Simulation summary

crystal; space group; functional; result
monoclinic thallium manganese bromide Tl3MnBr5; C2/c, #15; r2SCAN+U+rVV10; "D_calc 6.57 g/cm3; energy above the lowest-energy combination of other phases 41 meV per atom"
monoclinic copper hafnium telluride Cu2HfTe3; C2/m, #12; GGA-PBE; "D_calc 7.49 g/cm3; energy above the lowest-energy combination of other phases -32 meV per atom; cohesive energy per atom 3.92 eV per atom"
Co3NbN4; P-43m; r²SCAN; "D_calc 6.06 g/cm3; energy above the lowest-energy combination of other phases 133 meV per atom; cohesive energy per atom 5.20 eV per atom; D(E_F) 0.19 per eV per atom"
tetragonal strontium lanthanum manganese oxide SrLaMnO4; I4mm, #107; r²SCAN; "D_calc 6.10 g/cm3; energy above the lowest-energy combination of other phases -1 meV per atom; cohesive energy per atom 5.92 eV per atom; D(E_F) 0.14 per eV per atom"